Calculated properties

Formula & Symmetry & Case & Functional & Remark & Result \\
\hline
Cu & #225 & suspended (111)-oriented film, 1.86 nm in thickness,, 9 layers of atoms, upper face decorated with ordered fluorine adatoms at an areal density of 9 nm⁻² & r²SCAN & - & relaxed interlayer distance between layers 1 and 2 from the top 2.042 Å; relaxed interlayer distance between layers 2 and 3 from the top 2.074 Å; relaxed interlayer distance between layers 3 and 4 from the top 2.071 Å \\
PtAl & #198 & suspended (111)-oriented film, 1.13 nm in thickness,, asymmetric slab of 16 atomic layers, Pt-terminated top surface cut 0.87 Å above the next Al layer & r²SCAN & - & relaxed interlayer distance between layers 1 and 2 from the top 0.597 Å; relaxed interlayer distance between layers 2 and 3 from the top 0.808 Å; relaxed interlayer distance between layers 3 and 4 from the top 0.978 Å \\
CoAl & #221 & suspended (110)-oriented film, 1.2 nm in thickness,, 6 layers of atoms, upper face decorated with ordered oxygen adatoms at an areal density of 8.9 nm⁻² & GGA-PBEsol & - & relaxed interlayer distance between layers 1 and 2 from the top 2.051 Å; relaxed interlayer distance between layers 2 and 3 from the top 1.991 Å; relaxed interlayer distance between layers 3 and 4 from the top 1.998 Å \\
Rh & #225 & suspended (100)-oriented film, 1.14 nm in thickness,, 6 layers of atoms, upper face decorated with ordered nitrogen adatoms at an areal density of 6.9 nm⁻² & r²SCAN & - & relaxed interlayer distance between layers 1 and 2 from the top 2.018 Å; relaxed interlayer distance between layers 2 and 3 from the top 1.858 Å; relaxed interlayer distance between layers 3 and 4 from the top 1.920 Å \\
RuSi & #221 & suspended (110)-oriented film, 0.82 nm in thickness,, 4-atomic-layer-thick film & r²SCAN & - & relaxed interlayer distance between layers 1 and 2 from the top 2.033 Å; relaxed interlayer distance between layers 2 and 3 from the top 2.049 Å; relaxed interlayer distance between layers 3 and 4 from the top 2.033 Å \\
NiSi & #62 & suspended (100)-oriented film, 0.77 nm in thickness,, slab of 12 atomic layers cleaved to leave Si 0.87 Å above the underlying Ni plane on each face & r²SCAN & - & relaxed interlayer distance between layers 1 and 2 from the top 0.770 Å; relaxed interlayer distance between layers 2 and 3 from the top 0.104 Å; relaxed interlayer distance between layers 3 and 4 from the top 0.767 Å \\
WC & #187 & suspended (10-10)-oriented film, 0.51 nm in thickness,, thickness: 4 atomic layers, surfaces: nonequivalent, top termination: C & r²SCAN & magnetic here, unlike the bulk, perhaps spuriously & relaxed interlayer distance between layers 1 and 2 from the top 0.622 Å; relaxed interlayer distance between layers 2 and 3 from the top 1.766 Å; relaxed interlayer distance between layers 3 and 4 from the top 0.699 Å \\
RuAl & Pm-3m & free-standing 0.78 nm thick (111) film, 9 atomic layers, both faces Al-terminated, with 6.5 N atoms/nm² adsorbed in an ordered layer on the top face & r²SCAN & the adsorbed layer is unstable against desorbing as molecules & relaxed interlayer distance between layers 1 and 2 from the top 0.926 Å; relaxed interlayer distance between layers 2 and 3 from the top 0.757 Å; relaxed interlayer distance between layers 3 and 4 from the top 0.824 Å \\
PtSi & #62 & suspended (100)-oriented film, 1.12 nm in thickness,, slab of 16 atomic layers cleaved to leave Si 0.96 Å above the underlying Pt plane on each face & r²SCAN & - & relaxed interlayer distance between layers 1 and 2 from the top 0.826 Å; relaxed interlayer distance between layers 2 and 3 from the top 0.142 Å; relaxed interlayer distance between layers 3 and 4 from the top 0.826 Å \\
RhAl & Pm-3m & free-standing 0.63 nm thick (110) film, 3 atomic layers & r²SCAN & - & relaxed interlayer distance between layers 1 and 2 from the top 2.079 Å; relaxed interlayer distance between layers 2 and 3 from the top 2.079 Å \\
Ir & #225 & suspended (100)-oriented film, 0.77 nm in thickness,, 4 layers of atoms, upper face decorated with ordered nitrogen adatoms at an areal density of 6.7 nm⁻² & r²SCAN & - & relaxed interlayer distance between layers 1 and 2 from the top 2.013 Å; relaxed interlayer distance between layers 2 and 3 from the top 1.893 Å; relaxed interlayer distance between layers 3 and 4 from the top 1.834 Å \\
CoSi & #198 & suspended (100)-oriented film, 0.66 nm in thickness,, 12 layers of atoms, each face ending in cobalt and silicon, cut 1.32 Å above the Co/Si layer beneath & r²SCAN & magnetic here, unlike the bulk, perhaps spuriously & relaxed interlayer distance between layers 1 and 2 from the top 0.152 Å; relaxed interlayer distance between layers 2 and 3 from the top 1.177 Å; relaxed interlayer spacing d_3,4 (layers numbered from the top, negative as they have exchanged places) -0.072 Å \\
NbAs & #109 & suspended (001)-oriented film, 1.18 nm in thickness,, thickness: 8 atomic layers, surfaces: nonequivalent, top termination: Nb & r²SCAN & magnetic here, unlike the bulk, perhaps spuriously & relaxed interlayer distance between layers 1 and 2 from the top 0.762 Å; relaxed interlayer distance between layers 2 and 3 from the top 2.009 Å; relaxed interlayer distance between layers 3 and 4 from the top 0.988 Å \\
VSi2 & #180 & suspended (0001)-oriented film, 0.42 nm in thickness,, 2-atomic-layer-thick film & r²SCAN & magnetic here, unlike the bulk, perhaps spuriously & relaxed interlayer distance between layers 1 and 2 from the top 2.129 Å \\
IrSi & Pnma & free-standing 0.55 nm thick (100) film, 6 atomic layers, both faces Si-terminated and cut 1.00 Å above the next Ir layer & r²SCAN & - & relaxed interlayer distance between layers 1 and 2 from the top 0.916 Å; relaxed interlayer distance between layers 2 and 3 from the top 1.059 Å; relaxed interlayer distance between layers 3 and 4 from the top 0.726 Å \\
Co & Fm-3m & free-standing 2.2 nm thick (111) film, 11 atomic layers & GGA-PBEsol & - & relaxed interlayer distance between layers 1 and 2 from the top 1.935 Å; relaxed interlayer distance between layers 2 and 3 from the top 2.035 Å; relaxed interlayer distance between layers 3 and 4 from the top 1.983 Å \\
Os & P63/mmc & free-standing 3.02 nm thick (0001) film, 14 atomic layers & r²SCAN & - & relaxed interlayer distance between layers 1 and 2 from the top 2.079 Å; relaxed interlayer distance between layers 2 and 3 from the top 2.158 Å; relaxed interlayer distance between layers 3 and 4 from the top 2.180 Å \\
Al & Fm-3m & free-standing 2.99 nm thick (111) film, 13 atomic layers & r²SCAN & - & relaxed interlayer distance between layers 1 and 2 from the top 2.318 Å; relaxed interlayer distance between layers 2 and 3 from the top 2.296 Å; relaxed interlayer distance between layers 3 and 4 from the top 2.309 Å \\
Ru & P63/mmc & free-standing 1.71 nm thick (0001) film, 8 atomic layers, with 7.9 H atoms/nm² adsorbed in an ordered layer on the top face & r²SCAN & - & relaxed interlayer distance between layers 1 and 2 from the top 2.081 Å; relaxed interlayer distance between layers 2 and 3 from the top 2.131 Å; relaxed interlayer distance between layers 3 and 4 from the top 2.145 Å \\
NiSi2 & Fm-3m & free-standing 1.14 nm thick (110) film, 6 atomic layers & r²SCAN & - & relaxed interlayer distance between layers 1 and 2 from the top 1.896 Å; relaxed interlayer distance between layers 2 and 3 from the top 1.915 Å; relaxed interlayer distance between layers 3 and 4 from the top 1.892 Å \\
Al3Sc & #221 & suspended (111)-oriented film, 2.36 nm in thickness,, 10-atomic-layer-thick film & r²SCAN & - & relaxed interlayer distance between layers 1 and 2 from the top 2.419 Å; relaxed interlayer distance between layers 2 and 3 from the top 2.387 Å; relaxed interlayer distance between layers 3 and 4 from the top 2.365 Å \\
Nb & Im-3m & free-standing 2.97 nm thick (111) film, 31 atomic layers & r²SCAN & - & relaxed interlayer distance between layers 1 and 2 from the top 0.685 Å; relaxed interlayer distance between layers 2 and 3 from the top 0.810 Å; relaxed interlayer distance between layers 3 and 4 from the top 1.099 Å \\
Pt & #225 & suspended (110)-oriented film, 0.69 nm in thickness,, 5-atomic-layer-thick film & GGA-PBEsol & - & relaxed interlayer distance between layers 1 and 2 from the top 1.159 Å; relaxed interlayer distance between layers 2 and 3 from the top 1.470 Å; relaxed interlayer distance between layers 3 and 4 from the top 1.470 Å \\
TiSi2 & Fddd & free-standing 0.64 nm thick (001) film, with a the shortest axis and c the longest, 3 atomic layers, with 5.1 O atoms/nm² adsorbed in an ordered layer on the top face & r²SCAN & - & relaxed interlayer distance between layers 1 and 2 from the top 2.192 Å; relaxed interlayer distance between layers 2 and 3 from the top 2.141 Å \\